Calculated properties

| formula | method | remark | ΔE of reaction with adsorbates at infinite separation [eV] |
|---|---|---|---|
| the reaction C2H5* → CH3* + CH2* on Ru(10-15) | r2SCAN+rVV10//rev-vdW-DF2 | not checked against measurements | -0.36 |